compound & system & functional & ΔE$_{mix}$ vs. isostructural 2D TiSnS$_{2}$Se$_{2}$ and 2D TiSnTe$_{2}$Se$_{2}$ [meV/atom] \\
\hline
Ti2Sn2TeS3Se4 & sheet & MACE-MPA-0 (machine-learned potential) & 1.691 \\